Calculated properties

tetragonal SrMgAg intermetallic in P4/nmm, No. 129, (100) surface, 6.8-Å-thick slab by DFT-r2SCAN → work function Φ 2.97 eV
orthorhombic HfPtSi2 (hafnium platinum silicide) in Pmn2_1, No. 31, (010) surface, 11.4-Å-thick slab by r2SCAN+rVV10 → work function Φ 4.03 eV
hafnon (hafnium silicate), Pd atom occupying a Si lattice site, site fraction 1/8 by DFT (LDA) → computed widest band gap in the vicinity of the Fermi level 3.138 eV, computed energy of the lowest unoccupied state relative to the highest occupied state 1.149 eV [experiment: undoped HfSiO4 (amorphous): band gap = 6.0 eV]
Zr6C2N3O in C2/m by DFT-HSE06 → ΔEf -1.77 eV/atom
orthorhombic CuSrO2, (100) surface, 7.2-Å-thick slab by DFT-PBEsol → average DOS within approximately ±0.2 eV of the Fermi level 0.232 states/eV per atom
orthorhombic Zr3CAs in Cmcm, No. 63 by DFT-PBEsol → average DOS within approximately ±0.4 eV of the Fermi level 0.437 states/eV per atom
orthorhombic IrPTe in Pbca, No. 61 by DFT-HSE06 → length of lattice vector a 6.034 angstrom, b lattice parameter 6.059 angstrom, lattice parameter c 12.21 angstrom, ρ 10.44 g/cm^3, mean distance to the closest neighbouring atom 2.415 angstrom, minimum atomic pair distance r_min 2.369 angstrom
monoclinic Si (silicon) in P2_1/m, No. 11, P substitutional (site 6 of 9), site fraction 1/36 by DFT-HSE06 (remark: doubtful: it includes the strain energy of another functional's geometry) → substitution energy 0.44 eV
L12 Cu3Au, As atom occupying a Cu lattice site, site fraction 1/24 by vdW-DF3-opt2 → average DOS within approximately ±0.4 eV of the Fermi level 0.318 states/eV per atom
orthorhombic Ba2Cu3O5 (barium copper oxide) in Cmmm, No. 65, (100) surface, 4.0-Å-thick slab by DFT-PBEsol → work function Φ 4.11 eV
monoclinic TiNbCo16 intermetallic in C2/m, No. 12 by DFT-r2SCAN (remark: doubtful) → average bond length from Ti to its 12 closest atoms 2.569 angstrom, average bond length from Nb to its 12 closest atoms 2.587 angstrom
orthorhombic Na3TlI4 (sodium thallium iodide) in Cmmm, No. 65, Te atom occupying an I lattice site (next to 5 Na and 1 Tl), 6.25% Te doping by DFT-PBEsol → total spin magnetic moment of the cell 1 μB, maximum atom-resolved spin moment 0.197 μB
monoclinic Cs2UO2Cl4 (cesium uranyl chloride) in C2/m, No. 12, neutral U vacancy defect, 36-atom simulation cell by DFT-HSE06 → computed widest band gap in the vicinity of the Fermi level 1.855 eV, computed energy of the lowest unoccupied state relative to the highest occupied state 1.129 eV
monoclinic ordered Ga0.25Al0.75P0.75As0.25 in Pm, No. 6, neutral As vacancy defect, 32-atom simulation cell by DFT-HSE06 → computed energy of the lowest unoccupied state relative to the highest occupied state 0.000 eV
cinnabar-type cadmium telluride in P3_121, No. 152, Mn atom occupying a Cd lattice site, site fraction 1/12 by DFT-r2SCAN → length of lattice vector a 4.539 angstrom, lattice parameter c 10.46 angstrom, doped-site bond distance d_avg, averaged over the 4 nearest neighbours 2.783 angstrom, volumetric strain based on volume per atom -0.875 %
Sc2S in P63mc, neutral N interstitial, 24-atom cell by DFT (LDA) → average DOS within approximately ±0.4 eV of the Fermi level 0.814 states/eV per atom
TiTe4, (110) film, about 14 Å thick, with S for the outermost Te by DFT (LDA) (remark: doubtful) → average DOS within approximately ±0.2 eV of the Fermi level 0.324 states/eV per atom
orthorhombic Na2SnBr4 (sodium tin bromide) in Cmmm, No. 65, Tl atom occupying a Sn lattice site, site fraction 1/4 by DFT-r2SCAN → total spin magnetic moment of the cell 1 μB, maximum atom-resolved spin moment 0.268 μB
orthorhombic La3Ti4O12 (lanthanum titanium oxide) in Amm2, No. 38, neutral Ti-on-La antisite defect (site 2 of 3), 38-atom simulation cell by DFT-PBEsol → average DOS within approximately ±0.4 eV of the Fermi level 0.337 states/eV per atom
tetragonal Ba4SnF10 (barium tin fluoride) in I4/m, No. 87 by DFT-PBEsol → B0 66 GPa
monoclinic Zr3Co2Ga4 intermetallic in C2/m, No. 12, (010) surface, 8.1-Å-thick slab by DFT-PBEsol → γ_surf 2.06 J/m2
SrMgPd in Pnma by PET-MAD-S 1.6 (machine-learned potential) → ΔEf -0.56 eV/atom
tetragonal FePt2Zn intermetallic in P4/mmm, No. 123, (110) surface, 3.9-Å-thick slab by DFT-HSE06 → net magnetization 0.99 μ_B/atom
Co2PtNi2 intermetallic, (10-11)-oriented film, approximately 9 Å thick, indexed in the ordered unit cell, with Pd on the outermost Co sites by DFT-PBEsol → work function Φ 5.05 eV
hexagonal Ba3As2Sb in P-62m, No. 189 by DFT-HSE06 → V/N 38.5 A^3/atom
tetragonal AgCu intermetallic in P4/mmm, No. 123 by DFT-r2SCAN → V/N 14.4 A^3/atom
cubic ScRh3C (scandium rhodium carbide) in Pm-3m, No. 221, neutral O interstitial, 35-atom supercell, referenced to the pure elements by r2SCAN+D3(BJ)-ATM → formation energy -1.41 eV
trigonal Zr3Pt2PdZn3 intermetallic in P31m, No. 157, Hg atom occupying a Zn lattice site, site fraction 1/9 by HSE03 → average DOS within approximately ±0.4 eV of the Fermi level 0.536 states/eV per atom
tetragonal Fe2PdB2 (iron palladium boride) in P4/mbm, No. 127 by DFT-r2SCAN → V/N 9.7 A^3/atom
hexagonal Sc6Ni3PtCu6 intermetallic in P-6, No. 174 by DFT-r2SCAN → V/N 16.0 A^3/atom
NbMoCN in P-6m2, neutral Nb-on-Mo antisite, 32-atom cell, from the pure elements by DFT-PBEsol → formation energy -0.73 eV
rhombohedral Pt2Sn3 intermetallic in R-3c, No. 167 by DFT-r2SCAN (remark: doubtful) → average DOS within approximately ±0.2 eV of the Fermi level 0.321 states/eV per atom